Compound & Method & Remark & Result \\
\hline
SrZrO3/Pb0.5Ba0.5ZrO3 on PbSnO3(001) & a dielectric-dependent hybrid + spin-orbit coupling & - & barrier height for holes going from SrZrO3 to Pb0.5Ba0.5ZrO3 -0.940 eV; calculated band gap E_g of SrZrO3 5.91 eV; calculated band gap E_g of Pb0.5Ba0.5ZrO3 4.08 eV \\
InSb0.5625As0.4375/InSb0.6875As0.3125 on InSb0.5625As0.4375(001) & HSE06 + spin-orbit coupling & a layer has next to no gap & barrier height for holes going from InSb0.5625As0.4375 to InSb0.6875As0.3125 -0.111 eV \\
PbTiO3/LaGaO3 on K0.5Ag0.5Ta0.75Sb0.25O3(001) & a dielectric-dependent hybrid + spin-orbit coupling & - & barrier height for holes going from PbTiO3 to LaGaO3 1.14 eV; calculated band gap E_g of PbTiO3 2.44 eV; calculated band gap E_g of LaGaO3 5.59 eV \\
Ga0.3125In0.6875As/Mg0.9375Cd0.0625Se on Mg0.9375Cd0.0625Se(110) & HSE06 + spin-orbit coupling & - & barrier height for holes going from Ga0.3125In0.6875As to Mg0.9375Cd0.0625Se 1.79 eV; calculated band gap E_g of Ga0.3125In0.6875As 0.463 eV; calculated band gap E_g of Mg0.9375Cd0.0625Se 3.33 eV \\